Simulation summary

| compound | space group | method | remark | heat of formation [eV/atom] |
|---|---|---|---|---|
| K4ThSe4 | C2/m | mBEEF | doubtful: it includes the strain energy of another functional's geometry | -1.52 |